- C3HfMoTa [C2/c], uniaxially strained by -1% along [010]: GGA-PBE density of states within about 0.4 eV of the Fermi level 0.393 states/eV per atom, energy relative to the unstrained cell 1.603 meV/atom, uniaxial stress, positive in tension -4.686 GPa
- TiMoS2Se2 [P-6m2]: GFN1-xTB (tight binding) volume 18.6 Å³/atom
- GaS (gallium monosulfide), 2D sheet, using the GaSe cell parameters: GGA-PBE electron affinity 4.78 eV
- CdLaO4Sc [I4mm]: CHGNet 0.3.0 (machine-learned potential) (remark: without LO-TO splitting) top optical phonon 725 cm-1
- tetradymite-type Sb2SeTe2 [R-3m], (0001) biaxial strain, ε∥ = +1.5%, ε⊥ = 0: DFT-LDA lowest optical phonon at the zone centre (negative if imaginary) 51.45 cm⁻¹
- MgO4SiZn [Imma], uniaxially strained by -2.4% along [010]: r²SCAN energy relative to the unstrained cell 4.926 meV/atom, uniaxial stress, positive in tension -6.882 GPa
- Al4GaInN6 [Cm], -0.8% (100) biaxial strain: PET-OMAD-S+D3(BJ) (machine-learned potential) volume 11.1 Å³/atom
- C4Ta2TiV5 [P3m1]: GGA-PBE (remark: doubtful: it includes the strain energy of another functional's geometry) energy of formation -0.52 eV/atom